Calculated properties

When intermetallic SrMnGa (#129) is calculated with DFT-HSE06, the density of states within about 0.2 eV of the Fermi level is 0.271 states/eV per atom, the spin polarisation near the Fermi level is 95.72 % and the largest spin moment on one atom is 4.149 μB.

When Hg4Se3S (#2) is calculated with MVS, the mean electron mass is 0.42 electron masses.